First-principles data

| formula | space group | case | method | remark | ΔE_sub [eV] |
|---|---|---|---|---|---|
| PtV2Te6 | - | Sb substituting for Te (next to 1 Pt and 2 V) in a sheet, 1 in 18 | PBEsol | - | 0.75 |
| Be1 Te8 Zn7 | Amm2 | point defect Hg_Zn (site 1 of 4), 1 out of 14 | LDA | doubtful: it includes the strain energy of another functional's geometry | 0.64 |
| RuB2 | Pmmn | Si substituting for Ru, 1 in 8 | PET-MAD-S 1.6 (machine-learned potential) | - | 3.25 |
| B19 TiAu martensite | - | point defect Hf_Ti, 1 out of 16 | PBEsol | - | -0.03 |
| ordered Hf0.75Ti0.25As | P3m1 | point defect Zr_Ti, 1 out of 4 | r²SCAN | - | -0.43 |
| Ag1 Ca4 Pd1 | P4/mcc | point defect Zn_Pd, 1 out of 4 | AM05 | doubtful: it includes the strain energy of another functional's geometry | 1.22 |
| Pt2S3 | C2/m | P substituting for S (site 3 of 3), 1 in 18 | r²SCAN+D3(BJ) | doubtful | 0.19 |
| niobium monosulfide (NbS) | P3m1 | point defect Zr_Nb, 1 out of 18 | PET-MAD-S 1.6 (machine-learned potential) | - | -1.64 |
| Nb3S5 | P1 | Zr substituting for Nb (site 3 of 6), 1 in 12 | r²SCAN | - | -0.79 |
| zircon-type gadolinium vanadate | - | point defect As_O, 1 out of 24 | HSE06 | doubtful: it includes the strain energy of another functional's geometry | 7.17 |
| vanadium aluminum carbide MAX phase | P63/mmc | point defect Mn_V, 1 out of 16 | r²SCAN | - | 1.47 |
| alpha-magnesium nitride | - | point defect Mn_Mg, 1 out of 24 | MS-PBEl | doubtful: it includes the strain energy of another functional's geometry | 1.07 |
| WSnS2Se2 | P-6m2 | Pb substituting for Sn, 1 in 4 | r²SCAN+SOC | doubtful: it includes the strain energy of another functional's geometry | 0.92 |
| arsenic(V) sulfide (As2S5) | Fdd2 | point defect Se_S (next to 2 As), 1 out of 30 | HSE06 | - | 0.04 |
| Al4 Cu4 Mo3 | Cm | point defect Au_Cu (site 4 of 4), 1 out of 12 | AM05 | doubtful: it includes the strain energy of another functional's geometry | 0.08 |
| Ge2 La1 Ru2 Sr1 | P4mm | point defect Zn_Ge (site 1 of 2), 1 out of 8 | r²SCAN | - | 1.43 |